[GGA-PBE] Zn2SSe (P-4m2), +2.4% uniaxial strain along [001] (remark: without LO-TO splitting): top optical phonon = 268 cm-1